Calculated properties

Calculations on HfCl4 adsorbed on a full inhibitor layer of HCOOH (bound by HCOOH + OH* → CHO2* + H2O; 4.1 per nm²) on amorphous SiO₂ film surface with an areal OH density of 4.1/nm² (1.45 nm² cell, gas at 10 Pa) with transition-state theory on optB88-vdW//r2SCAN+rVV10 (remark: not checked against measurements; one patch of a glass that a learned potential made; the slab has a lower form; with estimated vibrations) yield a log10 of the equilibrium fractional coverage by the intact molecule, ignoring reactions (250 °C) of -1.6.